Calculated properties

Task: estimate the r²SCAN result for Ag6PO5Br [F-43m].
Answer: formation energy per atom -0.82 eV/atom

Q: What does r²SCAN give for Pt4Ni5 [I4/m]?
A: The formation energy per atom is -0.02 eV/atom.

Q: What does HSE06 give for Y3Ta2N5O2 [I4/mmm] (remark: doubtful: it includes the strain energy of another functional's geometry)?
A: The formation energy per atom is -1.94 eV/atom.

Task: estimate the r2SCAN+rVV10 result for C18H16Cl2N4O2Te2 [P-1].
Answer: formation energy per atom -0.13 eV/atom

Task: estimate the PET-OMat-S (machine-learned potential) result for MnTaMoIr [F-43m].
Answer: formation energy per atom -0.24 eV/atom

Task: estimate the LDA result for Ti2CrRh [P4/mmm] (remark: doubtful: it includes the strain energy of another functional's geometry).
Answer: formation energy per atom -0.49 eV/atom

Task: estimate the PBEsol result for ZrTaSi3C5 [Cm].
Answer: formation energy per atom 0.00 eV/atom

Q: What does PBEsol give for Au2CoSn [F-43m]?
A: The formation energy per atom is 0.16 eV/atom.

Task: estimate the MS2 result for CuAgGa2S3Te [Cm] (remark: doubtful: it includes the strain energy of another functional's geometry).
Answer: formation energy per atom -0.40 eV/atom

Task: estimate the PBEsol result for Na5InF8 [R-3m] (initialized in the R-3m phase).
Answer: formation energy per atom -2.66 eV/atom

Q: What does r2SCAN+SOC give for Zr3Ru3GeSi2 [P-62m] (remark: doubtful: it includes the strain energy of another functional's geometry)?
A: The formation energy per atom is -0.91 eV/atom.

Q: What does r²SCAN give for K3TaSeTe3 [R3m]?
A: The formation energy per atom is -1.06 eV/atom.

Q: What does LDA give for SrScFe4Ge4 [C2/m] (remark: doubtful: it includes the strain energy of another functional's geometry)?
A: The formation energy per atom is -0.39 eV/atom.

Q: What does r²SCAN give for MnCo2Ga3 [P4/mmm]?
A: The formation energy per atom is -0.19 eV/atom.

Task: estimate the WC result for LiMnC2O6 [R-3] (remark: doubtful: it includes the strain energy of another functional's geometry).
Answer: formation energy per atom -1.58 eV/atom

Task: estimate the PET-MAD-S 1.6 (machine-learned potential) result for In3GaAl2N6 [P1].
Answer: formation energy per atom -0.66 eV/atom